Computed values

crystal & space group & case & functional & computed E$_{gap}$ [eV] & experimental value \\
\hline
WMo2O8 & P-3m1 & +3% biaxial strain in the (001) plane, other dimensions held & HSE06 hybrid DFT & 0.00 & - \\
orthorhombic tungsten trioxide & Pbcn & uniaxial strain ∥ [001]: +1.2% & HSE06 hybrid DFT & 2.75 & unstrained WO3 (γ, monoclinic I): band gap = 2.6 eV (298 K) \\
BaSn$_6$ intermetallic & Cmcm & - & HSE06 hybrid DFT & 0.00 & - \\
InGaZnO4 & R3m & +1.5% biaxial strain in the (10-10) plane & BLYP & 1.24 & unstrained InGaZnO4 (phase not stated): band gap = 3.4 eV \\
palladium tin phosphide (PdSn$_3$P$_4$) & Amm2 & - & HSE06 hybrid DFT & 0.00 & - \\
NiZn2Cu5 & Pmmm & - & r2SCAN meta-GGA & 0.00 & - \\
Ru$_3$Ir intermetallic & Immm & constrained to the Fe$_3$Ir lattice & DFT (PBEsol) & 0.00 & - \\
LaLiCu$_2$Ni$_2$ intermetallic & P$\bar{3}$m1 & +2% biaxial strain in (10$\bar{1}$0), no Poisson relaxation & r2SCAN meta-GGA & 0.00 & - \\
Ti2GaC & R3m & +1% uniaxial strain along [1-100] & HSE06 hybrid DFT & 0.00 & - \\
yttrium sulfide & Fddd & under biaxial strain of -1% in the (001) plane & HSE06 hybrid DFT & 2.65 & unstrained Y2S3 (monoclinic, P21/m): band gap = 2.58 eV \\
NbO & Pm-3m & +6.75% shear strain between [001] and [110] & N12-SX & 0.00 & unstrained NbO (NaCl type, Pm-3m): band gap = 0 eV (a metal, no gap) \\
AgAu2InBi2 & P-4m2 & on the lattice of AgAu2InSb2 & HSE06 hybrid DFT & 0.00 & - \\